{"formula": "Y₂GeO₅", "sg": "#14", "xc": "r2SCAN", "electrons per atom (filled shells, Y 4d)": 1.1, "band centre from the valence band top (filled shells, Y 4d) [eV]": -2.31, "electrons per atom (filled shells, Ge 4s)": 0.5, "band centre from the valence band top (filled shells, Ge 4s) [eV]": -6.45, "electrons per atom (filled shells, Ge 4p)": 1.0, "band centre from the valence band top (filled shells, Ge 4p) [eV]": -3.64}
{"formula": "Sc₃Ni₄Sn₂", "sg": "#164", "xc": "r2SCAN", "plasma frequency [eV]": 2.41, "rms Fermi velocity [×10⁵ m/s]": 2.27, "resistivity times mean free path [×10⁻¹⁶ Ω m²]": 21.1, "lowest plasma frequency [eV]": 2.12, "highest plasma frequency [eV]": 2.54, "resistivity times mean free path along best axis [×10⁻¹⁶ Ω m²]": 19.9}